First-principles data

formula & space group & case & theory & remark & result \\
\hline
diamond cubic Si & Fd$\bar{3}$m & pair made of Zn on a lattice site and Sb on a lattice site (Zn$_{\mathrm{Si}}$–Sb$_{\mathrm{Si}}$), lowest-energy configuration for each charge state & r2SCAN & - & charge-state -1 relaxation volume, Fermi level pinned to the valence band edge 12.4 Å^3; relaxation volume for q = -1, E$_{F}$ at the CBM 15.2 Å^3; biaxial strain coefficient of the formation energy ((001) plane, tensile strain positive) in charge state -1, Fermi energy at the valence-band maximum -95 meV/%; dE_f/dε for uniaxial stress ∥ [110] (ε > 0 in tension, q = -1, E$_{F}$ = E$_{VBM}$, min. over orientations) -48 meV/%; formation energy change per unit tensile strain under [110] uniaxial stress, highest value over orientations, q = -1, E$_{F}$ at the valence band maximum -41 meV/% \\
α-Al2O3 & R-3c & Hf on Al's site next to Zn on Al's site, in its lowest form at each charge & DD-r2SCAN & not checked against measurements & charge-state -1 relaxation volume, Fermi level pinned to the valence band edge 17.3 Å^3; relaxation volume for q = -1, E$_{F}$ at the CBM 9.2 Å^3 \\
α-quartz SiO$_{2}$ & P3$_{2}$21 & pair made of Li in an interstitial position and C incorporated on the O sublattice (Li$_{\mathrm{i}}$–C$_{\mathrm{O}}$), lowest-energy configuration for each charge state & DD-r2SCAN & not checked against measurements & relaxation volume of the defect with charge 0 11.7 Å^3 \\
β-Ga$_{2}$O$_{3}$ & C2/m & pair made of a Ga interstitial and Ca incorporated on the Ga sublattice (Ga$_{\mathrm{i}}$–Ca$_{\mathrm{Ga}}$), lowest-energy configuration for each charge state & r2SCAN & not checked against measurements & relaxation volume of the defect with charge 0 32.1 Å^3; strain derivative of the formation energy in charge state 0 under tensile biaxial strain in the (001) plane -522 meV/%; strain coefficient of the formation energy for uniaxial stress along [100], tension positive, charge state q = 0 -155 meV/% \\
cubic In$_{2}$O$_{3}$ & - & pair made of Mo incorporated on the In sublattice and Al incorporated on the In sublattice (Mo$_{\mathrm{In}}$–Al$_{\mathrm{In}}$), lowest-energy configuration for each charge state & DD-r2SCAN & not checked against measurements & charge-state +3 relaxation volume, Fermi level pinned to the valence band edge -9.5 Å^3; relaxation volume for q = +3, E$_{F}$ at the CBM 7.6 Å^3; lower bound over defect orientations of the formation energy change per unit tensile biaxial strain in the (001) plane, charge +3, Fermi level at VBM 98 meV/%; upper bound over defect orientations of the formation energy change per unit tensile biaxial strain in the (001) plane, charge +3, Fermi level at VBM 128 meV/%; dE_f/dε for uniaxial stress ∥ [110] (ε > 0 in tension, q = +3, E$_{F}$ = E$_{VBM}$, min. over orientations) 13 meV/%; formation energy change per unit tensile strain under [110] uniaxial stress, highest value over orientations, q = +3, E$_{F}$ at the valence band maximum 76 meV/% \\
monoclinic ZrO$_{2}$ & - & pair made of Nb incorporated on the Zr sublattice and C incorporated on the O sublattice (Nb$_{\mathrm{Zr}}$–C$_{\mathrm{O}}$), lowest-energy configuration for each charge state & HSE06 & not checked against measurements & charge-state +3 relaxation volume, Fermi level pinned to the valence band edge 1.9 Å^3; relaxation volume for q = +3, E$_{F}$ at the CBM 0.2 Å^3; biaxial strain coefficient of the formation energy ((001) plane, tensile strain positive) in charge state +3, Fermi energy at the valence-band maximum 47 meV/%; ∂E$_{form}$/∂ε for [100] uniaxial loading with free lateral relaxation, tensile strain positive, charge +3, Fermi energy at the VBM 31 meV/% \\
4H-SiC & - & pair made of N incorporated on the C sublattice and Mg incorporated on the Si sublattice (N$_{\mathrm{C}}$–Mg$_{\mathrm{Si}}$), lowest-energy configuration for each charge state & r2SCAN & not checked against measurements & charge-state +1 relaxation volume, Fermi level pinned to the valence band edge 4.2 Å^3; relaxation volume for q = +1, E$_{F}$ at the CBM 4.6 Å^3; biaxial strain coefficient of the formation energy ((001) plane, tensile strain positive) in charge state +1, Fermi energy at the valence-band maximum -186 meV/%; dE_f/dε for uniaxial stress ∥ [100] (ε > 0 in tension, q = +1, E$_{F}$ = E$_{VBM}$, min. over orientations) -99 meV/%; formation energy change per unit tensile strain under [100] uniaxial stress, highest value over orientations, q = +1, E$_{F}$ at the valence band maximum -27 meV/% \\
tetragonal GeO$_{2}$ & - & vanadium incorporated on the Ge sublattice, lowest-energy configuration for each charge state & HSE06 & not checked against measurements & charge-state +1 relaxation volume, Fermi level pinned to the valence band edge 1.4 Å^3; relaxation volume for q = +1, E$_{F}$ at the CBM 9.9 Å^3; biaxial strain coefficient of the formation energy ((001) plane, tensile strain positive) in charge state +1, Fermi energy at the valence-band maximum -47 meV/%; ∂E$_{form}$/∂ε for [100] uniaxial loading with free lateral relaxation, tensile strain positive, charge +1, Fermi energy at the VBM -13 meV/% \\
ZrSi$_{2}$ & Cmcm & pair made of a Zr vacancy and N in an interstitial position (V$_{\mathrm{Zr}}$–N$_{\mathrm{i}}$) & r2SCAN & - & ΔV$_{rel}$, 216-site supercell -3.5 Å^3; d$_{min}$(defect–Si) 1.77 angstrom; separation between the N defect and the vacancy center 1.64 angstrom; net atomic charge of the N defect atom from Bader analysis -2.36 e \\
rhombohedral AlLaO$_{3}$ & R$\bar{3}$c & Cr incorporated on the Al sublattice (Cr$_{\mathrm{Al}}$), lowest-energy configuration for each charge state & r2SCAN & rough, as the host's stress is far from linear; not checked against measurements & charge-state +2 relaxation volume, Fermi level pinned to the valence band edge 1.7 Å^3; relaxation volume for q = +2, E$_{F}$ at the CBM -0.2 Å^3 \\
bromellite (BeO) & - & pair made of F incorporated on the O sublattice and B incorporated on the Be sublattice (F$_{\mathrm{O}}$–B$_{\mathrm{Be}}$), lowest-energy configuration for each charge state & HSE06 & not checked against measurements & charge-state +1 relaxation volume, Fermi level pinned to the valence band edge 3.0 Å^3; relaxation volume for q = +1, E$_{F}$ at the CBM 11.0 Å^3; biaxial strain coefficient of the formation energy ((001) plane, tensile strain positive) in charge state +1, Fermi energy at the valence-band maximum -50 meV/%; dE_f/dε for uniaxial stress ∥ [100] (ε > 0 in tension, q = +1, E$_{F}$ = E$_{VBM}$, min. over orientations) -51 meV/%; formation energy change per unit tensile strain under [100] uniaxial stress, highest value over orientations, q = +1, E$_{F}$ at the valence band maximum 46 meV/% \\
cubic GaP & - & Ta incorporated on the Ga sublattice (Ta$_{\mathrm{Ga}}$), lowest-energy configuration for each charge state & r2SCAN & not checked against measurements & charge-state +1 relaxation volume, Fermi level pinned to the valence band edge 8.6 Å^3; relaxation volume for q = +1, E$_{F}$ at the CBM 5.5 Å^3; lower bound over defect orientations of the formation energy change per unit tensile biaxial strain in the (001) plane, charge +1, Fermi level at VBM -61 meV/%; upper bound over defect orientations of the formation energy change per unit tensile biaxial strain in the (001) plane, charge +1, Fermi level at VBM -40 meV/%; dE_f/dε for uniaxial stress ∥ [110] (ε > 0 in tension, q = +1, E$_{F}$ = E$_{VBM}$, min. over orientations) -30 meV/%; formation energy change per unit tensile strain under [110] uniaxial stress, highest value over orientations, q = +1, E$_{F}$ at the valence band maximum -20 meV/% \\
NbSi$_{2}$ & P6$_{2}$22 & off-center substitutional N at the Si site & r2SCAN & - & ΔV$_{rel}$, 243-site supercell 1.7 Å^3; d$_{min}$(defect–Si) 1.78 angstrom; displacement of the N defect atom from its site center 1.23 angstrom; net atomic charge of the N defect atom from Bader analysis -1.76 e \\
diamond-cubic Ge & Fd$\bar{3}$m & Fe on a lattice site (Fe$_{\mathrm{Ge}}$), lowest-energy configuration for each charge state & r2SCAN & the spin is unsure & charge-state -1 relaxation volume, Fermi level pinned to the valence band edge 0.8 Å^3; relaxation volume for q = -1, E$_{F}$ at the CBM -6.6 Å^3; biaxial strain coefficient of the formation energy ((001) plane, tensile strain positive) in charge state -1, Fermi energy at the valence-band maximum -5 meV/%; ∂E$_{form}$/∂ε for [110] uniaxial loading with free lateral relaxation, tensile strain positive, charge -1, Fermi energy at the VBM -2 meV/% \\
hexagonal GaN & - & pair made of Li in an interstitial position and Cd incorporated on the Ga sublattice (Li$_{\mathrm{i}}$–Cd$_{\mathrm{Ga}}$), lowest-energy configuration for each charge state & DD-r2SCAN & not checked against measurements & charge-state +1 relaxation volume, Fermi level pinned to the valence band edge 12.8 Å^3; relaxation volume for q = +1, E$_{F}$ at the CBM 18.9 Å^3; biaxial strain coefficient of the formation energy ((001) plane, tensile strain positive) in charge state +1, Fermi energy at the valence-band maximum -246 meV/%; dE_f/dε for uniaxial stress ∥ [100] (ε > 0 in tension, q = +1, E$_{F}$ = E$_{VBM}$, min. over orientations) -101 meV/%; formation energy change per unit tensile strain under [100] uniaxial stress, highest value over orientations, q = +1, E$_{F}$ at the valence band maximum -74 meV/% \\
HfB2 & P6/mmm & C trapped at a vacancy of B, C next to 3 B & r2SCAN & rough, from a coarse k-mesh & defect relaxation volume -2.3 Å^3 \\